Calculated properties

Within transition-state theory on HSE06-D3(BJ)//r2SCAN+rVV10, HfCl4 adsorbed on a full inhibitor layer of methanesulfonic acid (bound by MeSO3H + NH2* → CH3SO3* + NH3; 3.4 per nm²) on amorphous Si3N4 surface with 4.3 NH2 nm⁻² and 4.3 NH nm⁻² (in-plane cell area 1.16 nm², pressure of the gas 10 Pa) (remark: not checked against measurements; one patch of a glass that a learned potential made; the slab has a lower form; with estimated vibrations) is found to have a log10 of the equilibrium fractional coverage by the intact molecule at 250 °C, ignoring reactions of 0.0.

Tetrakis(dimethylamido)hafnium adsorbed on a full inhibitor layer of acetic acid (bound by AcOH → C2H3O2* + ½ H2; 7.4 per nm²) on bare W(110) surface (in-plane cell area 1.48 nm², pressure of the gas 10 Pa) was studied in transition-state theory on rev-vdW-DF2//r2SCAN+rVV10 (remark: not checked against measurements; with estimated vibrations), where its log10 of the equilibrium fractional coverage by the intact molecule at 250 °C, ignoring reactions equals -11.2.

Tris(dimethylamino)silane adsorbed on bare Cu(111) (0.88 nm² cell, gas at 10 Pa) was studied in transition-state theory on r2SCAN+rVV10, where its log10 of the equilibrium fractional coverage by the intact molecule at 250 °C, ignoring reactions equals -4.4.

SnCl4 adsorbed on Si(100)-(2×1), with one H on each dimer atom (1.18 nm² cell, gas at 10 Pa) was studied in transition-state theory on HSE06-D3(BJ)//r2SCAN+rVV10 (remark: not checked against measurements), where its log10 of the equilibrium fractional coverage by the intact molecule at 250 °C, ignoring reactions equals -7.5.

Within transition-state theory on rev-vdW-DF2//r2SCAN+rVV10, MoCl5 adsorbed on a full inhibitor layer of trimethoxy(propyl)silane (bound by Si(nPr)(OMe)3 → SiC6H15O3* + ½ H2; 1.9 per nm²) on bare Ru(0001) surface (in-plane cell area 1.57 nm², pressure of the gas 10 Pa) (remark: not checked against measurements; its electronic state is in doubt; the inhibitors move aside, over an unknown barrier; with estimated vibrations) is found to have a log10 of the equilibrium fractional coverage by the intact molecule at 400 °C, ignoring reactions of 0.0.

MoCl5 adsorbed on a full inhibitor layer of pyridine (bound by pyridine → C5H4N* + ½ H2; 4.5 per nm²), less one molecule per cell, on clean TiN(100) (in-plane cell area 1.78 nm², pressure of the gas 10 Pa) was studied in transition-state theory on r2SCAN+rVV10 (remark: not checked against measurements; with estimated vibrations), where its log10 of the equilibrium fractional coverage by the intact molecule at 400 °C, ignoring reactions equals 0.0.

Within transition-state theory on r2SCAN+rVV10, tricarbonyl(2,3-dimethylbutadiene)ruthenium adsorbed on amorphous Al2O3 film surface with an areal OH density of 7.2/nm² (in-plane cell area 1.11 nm², pressure of the gas 10 Pa) (remark: not checked against measurements; one patch of a glass that a learned potential made; the slab has a lower form) is found to have a log10 of the equilibrium fractional coverage by the intact molecule at 250 °C, ignoring reactions of -5.7.

Within transition-state theory on r2SCAN+rVV10, HfCl4 adsorbed on a full inhibitor layer of bis(dimethylamino)dimethylsilane (bound by SiMe2(NMe2)2 + H* → SiC4H12N* + C2H7N; 1.9 per nm²) on disordered RuO2 layer on Ru(0001), with 3.8 OH per nm² (a model of ruthenium's native oxide) (1.57 nm² cell, gas at 10 Pa) (remark: not checked against measurements; one patch of a glass that a learned potential made; with estimated vibrations) is found to have a log10 of the equilibrium fractional coverage by the intact molecule at 250 °C, ignoring reactions of -8.5.

MoO2Cl2 adsorbed on a full inhibitor layer of C6H6 (bound by C6H6 → C6H5* + ½ H2; 2.6 per nm²), less one molecule per cell, on bare Mo(110) surface (in-plane cell area 1.54 nm², pressure of the gas 10 Pa) was studied in transition-state theory on r2SCAN+rVV10 (remark: not checked against measurements; with estimated vibrations), where its log10 of the equilibrium fractional coverage by the intact molecule at 400 °C, ignoring reactions equals 0.0.

Within transition-state theory on HSE06-D3(BJ)//r2SCAN+rVV10, tetrakis(dimethylamido)hafnium adsorbed on a full inhibitor layer of (3-aminopropyl)triethoxysilane (bound by APTES + H* → SiC7H18NO2* + C2H6O; 1.4 per nm²) on amorphous SiO2 film surface with an areal OH density of 4.1/nm² (in-plane cell area 1.45 nm², pressure of the gas 10 Pa) (remark: not checked against measurements; one patch of a glass that a learned potential made; the slab has a lower form; with estimated vibrations) is found to have a log10 of the equilibrium fractional coverage by the intact molecule at 250 °C, ignoring reactions of -9.1.

Bis(ethylcyclopentadienyl)ruthenium adsorbed on a full inhibitor layer of acetic acid (bound by AcOH + OH* → C2H3O2* + H2O; 6.7 per nm²) on amorphous HfO2 with 6.7 OH per nm² (1.19 nm² cell, gas at 10 Pa) was studied in transition-state theory on rev-vdW-DF2//r2SCAN+rVV10 (remark: not checked against measurements; one patch of a glass that a learned potential made; with estimated vibrations), where its log10 of the equilibrium fractional coverage by the intact molecule at 250 °C, ignoring reactions equals -8.9.

Bis(ethylcyclopentadienyl)ruthenium adsorbed on a full inhibitor layer of butanethiol (bound by BuSH → C4H9S* + ½ H2; 6.1 per nm²), less one molecule per cell, on bare Co(0001) surface (in-plane cell area 1.47 nm², pressure of the gas 10 Pa) was studied in transition-state theory on r2SCAN+rVV10 (remark: not checked against measurements; with estimated vibrations), where its log10 of the equilibrium fractional coverage by the intact molecule at 250 °C, ignoring reactions equals -9.6.

Within transition-state theory on HSE06-D3(BJ)//r2SCAN+rVV10, MoCl5 adsorbed on a full inhibitor layer of butanethiol (bound by BuSH + OH* → C4H9S* + H2O; 3.0 per nm²), less one molecule per cell, on hydroxylated monoclinic ZrO2(-111), with 4.5 bridging OH per nm² (1.33 nm² cell, gas at 10 Pa) (remark: not checked against measurements; with estimated vibrations) is found to have a log10 of the equilibrium fractional coverage by the intact molecule at 400 °C, ignoring reactions of 0.0.

Tetrakis(dimethylamido)titanium adsorbed on OH-covered Cu2O(100) (5.6 bridging OH per nm²), a model for native Cu oxide (in-plane cell area 1.43 nm², pressure of the gas 10 Pa) was studied in transition-state theory on optB88-vdW//r2SCAN+rVV10 (remark: not checked against measurements), where its log10 of the equilibrium fractional coverage by the intact molecule at 250 °C, ignoring reactions equals -4.0.

SiCl4 adsorbed on bare Ge(100), with buckled dimers (p(2×2)) (1.28 nm² cell, gas at 10 Pa) was studied in transition-state theory on HSE06-D3(BJ)//r2SCAN+rVV10 (remark: not checked against measurements), where its log10 of the equilibrium fractional coverage by the intact molecule at 250 °C, ignoring reactions equals -6.3.

Within transition-state theory on HSE06-D3(BJ)//r2SCAN+rVV10, tetrakis(dimethylamido)molybdenum adsorbed on amorphous TiO2 film surface with an areal OH density of 4.1/nm² (in-plane cell area 1.46 nm², pressure of the gas 10 Pa) (remark: not checked against measurements; an electron probably moves on adsorption; one patch of a glass that a learned potential made) is found to have a log10 of the equilibrium fractional coverage by the intact molecule at 250 °C, ignoring reactions of 0.0.